Calculated properties

Q: What does DFT (r2SCAN) give for a random diamond-cubic Ge0.75Sn0.25 alloy?
A: The lattice parameter (a) is 5.904 Å, the average bond length between germanium atoms is 2.492 Å, the mean nearest-neighbour Ge-Sn distance is 2.627 Å and the average bond length between tin atoms is 2.768 Å.

Task: estimate the DFT (LDA) result for Ga-substituted rutile TiO2 (8-f.u. supercell, 2 Ga_Ti, 1 oxygen vacancy) (lowest-energy arrangement considered, (101) film with in-plane lattice parameters fixed to those of MoO2, SG P1, axes as in ideal rutile) (remark: not checked against measurements; for one orientation of the dopants).
Answer: a-axis lattice constant 4.575 Å, b lattice parameter 4.815 Å, length of lattice vector c 2.911 Å, V_cell/Z 32.00 Å3 and maximum lattice angle deviation from 90° 2.8 deg

Q: What does r2SCAN+rVV10 give for zinc blende GaN with Zn on 33.3% of the cation sites and Ta on 16.7% of the cation sites (stress-free, one quasi-random Ga24Zn16Ta8N48 cell) (remark: not checked against measurements)?
A: The a-axis lattice constant is 4.579 Å.

Task: estimate the r2SCAN+rVV10 result for Be-doped rock-salt MgO (4 Be replacing Mg in 16 formula units) (+1% biaxially strained (111) film modeled by one SQS, P1 space group, pseudocubic axes ordered a ≤ b ≤ c) (remark: not checked against measurements; for one orientation of the dopants).
Answer: a-axis lattice constant 4.166 Å, b lattice parameter 4.177 Å, length of lattice vector c 4.201 Å, V_cell/Z 18.25 Å3 and maximum lattice angle deviation from 90° 2.0 deg

Q: What does DFT (r2SCAN) give for wurtzite Al0.83Sc0.17N with compensating vacancies on 2.08% of the cation sites and compensating vacancies on 2.08% of the N sites (stress-free, one quasi-random Al39Sc8N47 cell)?
A: The a-axis lattice constant is 3.189 Å and the unit-cell dimension along the c axis is 5.007 Å.

Task: estimate the DFT-PBEsol result for zinc blende AlN doped with 33.3% Lu on the cation sites (fully relaxed, single Al32Lu16N48 SQS) (remark: not checked against measurements).
Answer: a-axis lattice constant 4.608 Å

Q: What does DFT-PBEsol give for wurtzite-type GaN containing Ti at 12.5% of cation sites and charge-balancing cation vacancies at 4.17% of cation sites (fully relaxed, single Ga40Ti6N48 SQS) (remark: not checked against measurements)?
A: The a-axis lattice constant is 3.200 Å and the unit-cell dimension along the c axis is 5.176 Å.

Q: What does r2SCAN+rVV10 give for layered hexagonal Al0.67Sc0.33N alloyed with Gd (16.7% of the cation sublattice), flat layers imposed (fully relaxed, single Al24Sc16Gd8N48 SQS) (remark: not checked against measurements)?
A: The a-axis lattice constant is 3.543 Å and the unit-cell dimension along the c axis is 4.520 Å.

Task: estimate the DFT-PBEsol result for wurtzite-structure Al0.67Sc0.33N with 8.33% of its cation sites occupied by La ((0001) film, -2% biaxial strain, one Al28Sc16La4N48 SQS) (remark: not checked against measurements).
Answer: a-axis lattice constant 3.267 Å and unit-cell dimension along the c axis 5.194 Å

Q: What does DFT (r2SCAN) give for Mg-W co-doped wurtzite AlN with 6.25% Mg and 2.08% W on the cation sites (fully relaxed, single Al44Mg3WN48 SQS) (remark: not checked against measurements)?
A: The a-axis lattice constant is 3.133 Å and the unit-cell dimension along the c axis is 4.993 Å.

Task: estimate the r2SCAN+rVV10 result for wurtzite Al0.75Sc0.25N with Si on 8.33% of the cation sites and C on 8.33% of the anion sites (stress-free, one quasi-random Al32Sc12Si4C4N44 cell) (remark: not checked against measurements).
Answer: a-axis lattice constant 3.224 Å and unit-cell dimension along the c axis 4.978 Å

Q: What does DFT (r2SCAN) give for HfMoSi (Pnma) (lattice parameters b < a < c)?
A: The cell parameter a is 6.927 Å, the b-axis lattice constant is 3.486 Å and the length of lattice vector c is 8.173 Å.